First-principles data

Crystal  Space group  Method  Result
Zr8Pd3Cu  P4/mmm  r2SCAN  ρλ along the worst axis 24.4 ×10⁻¹⁶ Ω m²
PbAc3Ga5O14  P321, trigonal  r2SCAN shifted to the HSE06 gap  long-wavelength refractive index 1.91; ε∞ 3.65; optical constant n at 589 nm 1.95; long-wavelength birefringence 0.023; birefringence value (Δn) at λ = 589 nm 0.023; Abbe number 33
Ba2Sb3  P21/c, monoclinic  r2SCAN+rVV10  elastic modulus c44 15.2 GPa; elastic modulus c55 17.1 GPa; elastic modulus c66 20.4 GPa; elastic modulus c15 1.3 GPa; elastic modulus c25 0.6 GPa; elastic modulus c35 -0.9 GPa
Zn2SeS  R3m, rhombohedral  r2SCAN  ab-plane effective electron mass 0.17 mₑ; electron effective mass me* along the c direction 0.18 mₑ